We ran r2SCAN on intermetallic Cr2Ni6Rh in Fmmm, No. 69 and found that its saturation magnetic polarisation J_s is 0.36 T and its spin polarisation P(E_F) is -18 %.
When Y2Ni5Pt5 in Pmmm is calculated with r2SCAN, the saturation magnetic polarisation J_s is 0.21 T and the spin polarisation P(E_F) is -37 %.
When Gd2Co7 (phase not stated) is measured, the saturation moment per atom is 0.267 μB. When Gd2Co7 in R-3m is calculated with r2SCAN, the saturation magnetic polarisation J_s is 0.38 T and the spin polarisation P(E_F) is 68 %.
We ran r2SCAN on intermetallic VRh5Pt6 in Immm, No. 71 and found that its saturation magnetic polarisation J_s is 0.036 T and its spin polarisation P(E_F) is -3 %.